| Formula | Space group | Case | Method | Calculated band gap [eV] |
|---|---|---|---|---|
| Pd6Au5Al | Immm | (001) surface, 18.7 Å film | hybrid DFT (HSE06) | 0.00 |
| Ti4WRu3 | P4/mmm, tetragonal | - | hybrid DFT (HSE06) | 0.00 |